Cu₂GaInO₄ (P3̄m1, No. 164) ([11̄00]–[0001] shear strain: +2.25%) was studied in GGA-PBEsol, where its lowest optical phonon at the zone centre (negative if imaginary) equals 41.22 cm⁻¹.
Within GGA-PBEsol, PdIn (Pm-3m) (-1.5% uniaxial strain along [001], other dimensions held) is found to have a lowest optical phonon at the zone centre (negative if imaginary) of 150.0 cm⁻¹.
Al₃CdGaO₈Zn (R3m, No. 160) (-1.5% (0001) biaxial strain) was studied in GGA-PBEsol, where its lowest optical phonon at the zone centre (negative if imaginary) equals 148.4 cm⁻¹.
osmium (P6₃/mmc, No. 194) was studied in MACE-MPA-0 (machine-learned potential), where its lowest optical phonon at the zone centre (negative if imaginary) equals 158.9 cm⁻¹.